Computed values

## VMnH4 in P4/mmm
DFT (r2SCAN) results
volume per atom: 6.7 Å3/atom